Computed values

compound & symmetry & case & functional & result \\
\hline
Sn2LaKO6 & P4/mmm, #123 & (001) plane strained biaxially by +1% & PBE & energy relative to the unstrained cell 2.166 meV/atom; mean in-plane stress, positive in tension 2.706 GPa \\
Ti2ZrPb3O9 & Cmm2, #35 & +6.75% [010]/[100] shear strain & MACE-MPA-0 (machine-learned potential) & energy relative to the unstrained cell 8.811 meV/atom; shear stress 2.838 GPa \\